First-principles data

(001)-oriented orthorhombic La₂Mg surface (Cmcm, #63), 8.6 Å film by GGA-PBEsol (remark: doubtful: the cells may differ in a second way, such as a distortion that only some of them made, so their differences needn't come from the stated change) => density of states within about 0.2 eV of the Fermi level 1.522 states/eV per atom
(001)-oriented tetragonal IrSc₂O₆ surface (P4₂/mnm, #136), 18.7 Å film by HSE => density of states within about 0.2 eV of the Fermi level 0.289 states/eV per atom
(100)-oriented monoclinic InPd₇Sb₂As₂ surface (C2/m, #12), 8.1 Å film by r2SCAN+D3(BJ)-ATM => density of states within about 0.2 eV of the Fermi level 0.365 states/eV per atom
Ti5Ru4Al (P4/mmm) by GGA-PBEsol => density of states within about 0.2 eV of the Fermi level 0.496 states/eV per atom, shear modulus (Hill average) 98.28 GPa, Young's modulus (Hill average) 253.0 GPa, elastic constant C11 378.0 GPa, elastic constant C12 111.2 GPa, elastic constant C13 140.8 GPa